DFT results

Crystal; Symmetry; Functional; Result
NaAlI4; Pnma, orthorhombic; r2SCAN+rVV10; "mean force-constant self-term for Na 18 N/m; mean force-constant self-term for Al 163 N/m; mean force-constant self-term for I 62 N/m"
Ag2Cu2TeO6; C2/m, monoclinic; DFT-r2SCAN; "mean force-constant self-term for Ag 100 N/m; mean force-constant self-term for Cu 196 N/m; mean force-constant self-term for Te 650 N/m; mean force-constant self-term for O 207 N/m"
BaPtRuO6; P312, trigonal; DFT-r2SCAN; "mean force-constant self-term for Ba 69 N/m; mean force-constant self-term for Pt 627 N/m; mean force-constant self-term for Ru 499 N/m; mean force-constant self-term for O 194 N/m"
Mg14ZnMnO16; Pmmm, orthorhombic; r2SCAN+U; "mean force-constant self-term for Mg 184 N/m; mean force-constant self-term for Zn 162 N/m; mean force-constant self-term for Mn 196 N/m; mean force-constant self-term for O 191 N/m"
Na2ZnPt2O6; C2/m, monoclinic; DFT-r2SCAN; "mean force-constant self-term for Na 55 N/m; mean force-constant self-term for Zn 149 N/m; mean force-constant self-term for Pt 684 N/m; mean force-constant self-term for O 225 N/m"
LaAgMgTe3; P2_1/m, monoclinic; r2SCAN+rVV10; "mean force-constant self-term for Ag 62 N/m; mean force-constant self-term for La 87 N/m; mean force-constant self-term for Mg 45 N/m; mean force-constant self-term for Te 80 N/m"
Na2AuSb; Cmcm, orthorhombic; r2SCAN+rVV10; "mean force-constant self-term for Na 27 N/m; mean force-constant self-term for Au 82 N/m; mean force-constant self-term for Sb 105 N/m"
scheelite-type EuMoO4; -; DFT-r2SCAN; "mean force-constant self-term for Eu 116 N/m; mean force-constant self-term for Mo 801 N/m; mean force-constant self-term for O 205 N/m"
epsilon-Au3In; -; DFT-r2SCAN; "mean force-constant self-term for Au 63 N/m; mean force-constant self-term for In 78 N/m"
Co2GeO3; P-1, triclinic; r2SCAN+U; "mean force-constant self-term for Co 160 N/m; mean force-constant self-term for Ge 261 N/m; mean force-constant self-term for O 182 N/m"
Mn2P2O7; P2_1/c, monoclinic; r2SCAN+U; "mean force-constant self-term for Mn 136 N/m; mean force-constant self-term for P 1003 N/m; mean force-constant self-term for O 354 N/m"
CaMnGe2O6; C2/c; r2SCAN+U; "mean force-constant self-term for Ca 116 N/m; mean force-constant self-term for Mn 148 N/m; mean force-constant self-term for Ge 571 N/m; mean force-constant self-term for O 246 N/m"
Ta4Ir5Sb5; I-4; DFT-r2SCAN; "mean force-constant self-term for Ta 265 N/m; mean force-constant self-term for Ir 268 N/m; mean force-constant self-term for Sb 200 N/m"
Ag2HgSnS4; I-42m, tetragonal; r2SCAN+rVV10; "mean force-constant self-term for Ag 49 N/m; mean force-constant self-term for Hg 63 N/m; mean force-constant self-term for Sn 213 N/m; mean force-constant self-term for S 124 N/m"
MgScO(BO3); Pnma; DFT-r2SCAN; "mean force-constant self-term for Mg 158 N/m; mean force-constant self-term for Sc 283 N/m; mean force-constant self-term for B 621 N/m; mean force-constant self-term for O 303 N/m"
monoclinic CeNbO4; -; r2SCAN+U; "mean force-constant self-term for Ce 181 N/m; mean force-constant self-term for Nb 600 N/m; mean force-constant self-term for O 199 N/m"